Calculated properties

PBEsol run on ZrO2 in Pnma, (001) surface, 14.5 Å film finished: surface formation energy = 0.82 J m⁻² [observed: ZrO2 (amorphous): mean surface energy = 0.7 J/m² (surface enthalpy, derived from calorimetric data)]
PBE+D3(BJ) run on zinc-blende AlAs in F-43m, (110) surface, 6.1 Å film finished: surface formation energy = 1.00 J m⁻²